{"compound": "RuCuAl4", "space_group": "#166", "method": "PET-OMat-S (machine-learned potential)", "V/N [Å³ per atom]": 16.6}
{"compound": "Hf3CN2(10-10) surface", "space_group": "#164", "system": "8.4-Å-thick slab", "method": "DFT-PBE", "electron work function [eV]": 3.86}
{"compound": "ZrV2CN2", "space_group": "P3m1", "system": "(11-20) surface, 6.1 Å film", "method": "DFT (r2SCAN)", "electron work function [eV]": 3.43}
{"compound": "Mg2GeZnO4", "space_group": "P2/m", "method": "DFT-PBE", "average distance d_avg from Mg to the 6 nearest atoms [Å]": 2.151, "average distance d_avg from Ge to the 6 nearest atoms [Å]": 2.311}